DFT results

Formula, System, Functional, Remark, Result
AlH3(NMe3) adsorbed on α-cristobalite SiO2(101) with 4.9 single silanols per nm², "coverage 0.61 per nm², intact", r2SCAN+rVV10, -, "Bader charge on the adsorbate (net, positive for electron loss) 0.11 e; adsorbate-induced shift of the vacuum level -0.49 eV"
dicobalt hexacarbonyl tert-butylacetylene adsorbed on bare α-Al2O3(0001), "coverage 0.73 per nm², intact", r2SCAN+rVV10, a bond of the surface opens, "Bader charge on the adsorbate (net, positive for electron loss) -0.36 e; adsorbate-induced shift of the vacuum level -0.65 eV"
BuPO3H2 adsorbed on amorphous HfO2 with 6.7 OH per nm², "coverage 0.42 × 10¹⁴ cm⁻², molecular state", r2SCAN+rVV10, "one small patch, and a learned potential made the glass; at best metastable, as a reacted form is lower in r2SCAN+rVV10", "Bader charge on the adsorbate (net, positive for electron loss) -0.05 e; adsorbate-induced shift of the vacuum level -0.23 eV"
"NF3 on H-covered Ru(0001) (θ_H = 1 ML, fcc hollows)", "coverage 0.99 × 10¹⁴ cm⁻², molecular state", r2SCAN+rVV10, -, "Bader charge on the adsorbate (net, positive for electron loss) -0.02 e; work function change upon adsorption -0.13 eV"
Al(CH3CH(CH2)CH3)F on the Al/Co-terminated CoAl(110) surface, -, rev-vdW-DF2, -, Bader charge on the adsorbate (net) 0.24 e; ΔΦ (after minus before adsorption) at one adsorbate per 0.91 nm² -0.16 eV; wavenumber of the stiffest harmonic adsorbate mode 2998 cm⁻¹
pyridine adsorbed on bare β-Si3N4(0001), "coverage 0.67 per nm², intact", r2SCAN+rVV10, "the surface is metastable, as it has a lower form", "Bader charge on the adsorbate (net, positive for electron loss) -1.12 e; adsorbate-induced shift of the vacuum level -0.45 eV"
SiH2Cl* on Ni/Si-terminated NiSi(111) precovered with 1.7 CH2CHCH2/nm², in-plane cell area 1.16 nm², rev-vdW-DF2, -, Bader charge on the adsorbate (net) -0.15 e; adsorption-induced work function change 0.29 eV; wavenumber of the stiffest harmonic adsorbate mode 2138 cm⁻¹
CH3CH2CH adsorbate on Ir(211), -, rev-vdW-DF2, -, Bader charge on the adsorbate (net) -0.16 e; ΔΦ (after minus before adsorption) at one adsorbate per 1.09 nm² -0.34 eV; wavenumber of the stiffest harmonic adsorbate mode 3007 cm⁻¹